Simulation summary

| Compound | Symmetry | Case | Theory | Remark | Result |
|---|---|---|---|---|---|
| TaTiScO6 | P42nm | - | MACE-MPA-0+D3(BJ) (machine-learned potential) | - | elastic constant C44 95.59 GPa; Poisson's ratio (Hill average) 0.300 |
| Ge5S2Se3 | R-3m | - | PET-OMat-S (machine-learned potential) | - | elastic constant C44 49.44 GPa |
| CuAu-I ordered GaInAs2 | - | - | MACE-MPA-0 (machine-learned potential) | - | elastic constant C44 36.39 GPa; Poisson's ratio (Hill average) 0.307; Vickers hardness (empirical estimate) 3.713 GPa; longitudinal speed of sound in a polycrystal 4.131 km/s; transverse speed of sound in a polycrystal 2.178 km/s; elastic Debye temperature 242.3 K |
| Al2ScLaO6 | P4/mmm | - | SevenNet-0 (machine-learned potential) | - | elastic constant C44 80.08 GPa |
| Al2ScLuO6 | Fm-3m | - | DFT (PBEsol) | - | elastic constant C44 139.3 GPa |
| Hg5S2Se3 | I-4m2 | - | DFT (PBE) | doubtful | elastic constant C44 20.73 GPa; Poisson's ratio (Hill average) 0.361; longitudinal speed of sound in a polycrystal 2.937 km/s; transverse speed of sound in a polycrystal 1.370 km/s; elastic Debye temperature 149.0 K |
| Ca3TiCP2 | P-6m2 | - | SevenNet-l3i5 (machine-learned potential) | - | elastic constant C44 32.70 GPa; highest zone-centre vibration of the computed cell 453.6 cm⁻¹ |
| CaSi2 | P6/mmm | on the lattice of BaSi2 | DFT (PBEsol) | - | elastic constant C44 9.53 GPa |
| ZnPt2La | P63/mmc | - | MACE-MPA-0 (machine-learned potential) | - | elastic constant C44 27.86 GPa; Poisson's ratio (Hill average) 0.356; longitudinal speed of sound in a polycrystal 3.736 km/s; transverse speed of sound in a polycrystal 1.768 km/s; elastic Debye temperature 220.7 K |
| PdMn2 | P-3m1 | - | PET-OMat-S (machine-learned potential) | not the ground state | elastic constant C44 50.62 GPa; Poisson's ratio (Hill average) 0.191; longitudinal speed of sound in a polycrystal 4.382 km/s; transverse speed of sound in a polycrystal 2.709 km/s; elastic Debye temperature 364.3 K |
| Ga2FeMoGe2 | P-4m2 | - | PET-OMat-S (machine-learned potential) | - | elastic constant C44 58.69 GPa |
| Mn6GeSi | P4/mmm | - | PET-OMat-S (machine-learned potential) | not the ground state | elastic constant C44 127.3 GPa |